First-principles data

amorphous Al2O3 with 7.2 OH per nm², H2 adsorbed on a full inhibitor layer of iodoethane (bound by EtI + H* → C2H5* + HI; 4.5 per nm²), 1.11 nm² cell by optB88-vdW//r2SCAN+rVV10 (remark: r2SCAN+rVV10 missed its lab check on layers' densities and losses; one patch of a glass that a learned potential made; the slab has a lower form) => ΔE_ads for the molecularly adsorbed state (negative = stable) -0.17 eV
amorphous TiO2 surface bearing 4.1 OH groups per nm², dichlorobis(cyclopentadienyl)hafnium adsorbed, in-plane cell area 1.46 nm² by HSE06-D3(BJ)//r2SCAN+rVV10 (remark: not checked against measurements; one patch of a glass that a learned potential made) => ΔE_ads for the molecularly adsorbed state (negative = stable) -1.66 eV
hydroxylated m-ZrO2(-111), bridging OH coverage 4.5 nm⁻², bis(ethylcyclopentadienyl)ruthenium adsorbed on a full inhibitor layer of ethanol (bound by EtOH + OH* → C2H5O* + H2O; 4.5 per nm²), less one molecule per cell,, in-plane cell area 1.33 nm² by optB88-vdW//r2SCAN+rVV10 (remark: not checked against measurements) => ΔE_ads for the molecularly adsorbed state (negative = stable) -1.05 eV
amorphous Si3N4 with 4.3×10¹⁴ cm⁻² NH2 and 4.3×10¹⁴ cm⁻² NH, (1-ethyl-1,4-cyclohexadiene)(ethylbenzene)ruthenium adsorbed on a full inhibitor layer of acetic acid (bound by AcOH + NH2* → C2H3O2* + NH3; 4.3 per nm²), less one molecule per cell,, in-plane cell area 1.16 nm² by optB88-vdW//r2SCAN+rVV10 (remark: not checked against measurements; crowded by its periodic images; one patch of a glass that a learned potential made; the slab has a lower form) => ΔE_ads for the molecularly adsorbed state (negative = stable) -1.29 eV
bare Ru(0001) surface, tetrakis(tert-butoxo)hafnium adsorbed on a full inhibitor layer of acetylacetone (enol) (bound by Hacac → C5H7O2* + ½ H2; 2.5 per nm²), less one molecule per cell,, in-plane cell area 1.57 nm² by optB88-vdW//r2SCAN+rVV10 (remark: not checked against measurements) => ΔE_ads for the molecularly adsorbed state (negative = stable) -1.53 eV
bare Pt(111) surface, tricarbonyl(trimethylenemethane)ruthenium adsorbed on a full inhibitor layer of (dimethylamino)trimethylsilane (bound by SiMe3(NMe2) → SiC5H14N* + ½ H2; 1.8 per nm²), less one molecule per cell,, in-plane cell area 1.67 nm² by r2SCAN+rVV10 (remark: not checked against measurements) => ΔE_ads for the molecularly adsorbed state (negative = stable) -4.08 eV
methylated amorphous SiO2 with 2.8 × 10¹⁴ Si-CH3/cm² and 1.4 × 10¹⁴ OH/cm² (SiOCH model), (ethylcyclopentadienyl)(pyrrolyl)ruthenium adsorbed, in-plane cell area 1.45 nm² by optB88-vdW//r2SCAN+rVV10 (remark: not checked against measurements; one patch of a glass that a learned potential made; the slab may have a lower form) => ΔE_ads for the molecularly adsorbed state (negative = stable) -1.28 eV
bare Mo(110) surface, tetrakis(dimethylamido)hafnium adsorbed on a full inhibitor layer of trimethoxy(propyl)silane (bound by Si(nPr)(OMe)3 → SiC5H13O2* + CH2O* + ½ H2; 2.0 per nm²), in-plane cell area 1.54 nm² by optB88-vdW//r2SCAN+rVV10 (remark: not checked against measurements) => ΔE_ads for the molecularly adsorbed state (negative = stable) -0.98 eV
TiN (100), bare, (2,4-dimethylpentadienyl)(ethylcyclopentadienyl)ruthenium adsorbed on a full inhibitor layer of ethanol (bound by EtOH → C2H5O* + ½ H2; 6.7 per nm²), in-plane cell area 1.78 nm² by r2SCAN+rVV10 (remark: not checked against measurements) => ΔE_ads for the molecularly adsorbed state (negative = stable) -0.55 eV
amorphous HfO2 surface bearing 6.7 OH groups per nm², tetrakis(dimethylamido)hafnium adsorbed on a full inhibitor layer of methoxytrimethylsilane (bound by SiMe3(OMe) + H* → SiC3H9* + CH4O; 2.5 per nm²), less one molecule per cell,, in-plane cell area 1.19 nm² by ωB97M-V//r2SCAN+rVV10 (remark: not checked against measurements; one patch of a glass that a learned potential made) => ΔE_ads for the molecularly adsorbed state (negative = stable) -1.13 eV
bare Cu(111) surface, tricarbonyl(trimethylenemethane)ruthenium adsorbed on a full inhibitor layer of methanethiol (bound by MeSH → CH3S* + ½ H2; 6.1 per nm²), in-plane cell area 1.48 nm² by optB88-vdW//r2SCAN+rVV10 (remark: not checked against measurements) => ΔE_ads for the molecularly adsorbed state (negative = stable) -0.68 eV
bare W(110) surface, Mo(CO)6 adsorbed on a full inhibitor layer of benzotriazole (bound by benzotriazole → C6H5N3*; 2.0 per nm²), in-plane cell area 1.48 nm² by rev-vdW-DF2//r2SCAN+rVV10 (remark: not checked against measurements) => ΔE_ads for the molecularly adsorbed state (negative = stable) -0.44 eV